Crystal; System; Theory; Si–C(leaving group) Wiberg bond index; IAO partial charge of the central Si [e]; IAO charge q(C) of the leaving atom [e]
second transition state in the aqueous cleavage of the Si-C bond of Si(OSiH3)(OH)2-CH3 (a cluster model of a low-k organosilicate) by water (helped by ethylenediamine); "3 further explicit waters, etchant at 1 mol/L, associative path; at this point: Si-C breaks and H transfer"; ωB97M-V/SMD//B3LYP-D4; 0.23; 1.86; -1.01
the third transition state in the aqueous cleavage of the Si-C bond of SiF3-C6H5 (a cluster model of a low-k film, as made or after a plasma) by HF2⁻; "3 further explicit waters, etchant at 1 mol/L, associative path; at this point: Si-C breaks and H transfer"; ωB97M-V/SMD//B3LYP-D4; 0.41; 1.96; -0.47